DFT results

formula, space group, system, theory, result, measured
half-Heusler DyPtBi, -, -, r2SCAN meta-GGA, mass density 12.59 g/cm^3; decomposition energy (negative if stable) -183 meV atom⁻¹; electronic DOS g(E_F) 0.01 per eV per atom, -
Mg4Hf12N15H, "I4/mmm, no. 139", non-spin-polarized, r2SCAN meta-GGA, E_f -1.68 eV per atom, -
Sc4ZrO, "C2/c, no. 15", (111)-oriented surface, r2SCAN+rVV10, electron work function 3.48 eV, -
Y3MnCo8, "R3m, no. 160", (0001)-oriented surface, r2SCAN meta-GGA, surface energy per unit area 1.42 J/m2, -
PtSbTe, "P2_13, no. 198", (210)-oriented surface, r2SCAN+rVV10, surface energy per unit area 0.76 J/m2, -
ScTeSe2, Cmcm, -, r2SCAN+D4, interlayer sliding barrier 2.70 meV Å⁻²; interlayer sliding barrier (at the harder gap if there are two) 2.70 meV Å⁻², -
NaNbO3, "Pnma, no. 62", -, r2SCAN meta-GGA, E_f -2.58 eV per atom, NaNbO3 (Pbcm): formation enthalpy -1315.9 kJ/mol (298 K)
Ag7Sn3, "P2_1/m, no. 11", -, r2SCAN+rVV10, shear modulus 23 GPa; E 65 GPa, -
Ba15MnO4F24, "Cm, no. 8", -, PBE0, calculated electronic band gap 5.25 eV, -
Cu2Ge3O8, "C2/m, no. 12", (100)-oriented surface, r2SCAN+U, VBM depth below vacuum 6.93 eV, -
ZrFeGe2, "Cmce, no. 64", -, r2SCAN meta-GGA, bulk modulus B 130 GPa, -
NbPd6Zn, P4/mmm, (112) surface, r2SCAN meta-GGA, adsorption energy of intact H2S (r²SCAN) -0.85 eV, -